Simulation summary

Q: What does SCAN+rVV10 give for In3AlSb4 [No. 215]?
A: The ΔE_mix vs. F-43m InSb and F-43m AlSb is 5.903 meV atom⁻¹.